{"compound": "AlTbH6", "space_group": "R-3", "method": "r²SCAN", "remark": "4f moments left out", "net moment [μB/atom]": 0.00}
{"compound": "(001) RuY2O6 surface", "space_group": "P21/c", "method": "r²SCAN", "surface energy [J/m2]": 0.74}
{"compound": "Ga2CaP2", "space_group": "P63/mmc", "method": "HSE", "energy of formation [eV/atom]": -0.77}
{"compound": "HfZn2O4", "space_group": "P4122", "method": "HSE", "net moment [μB/atom]": 0.00}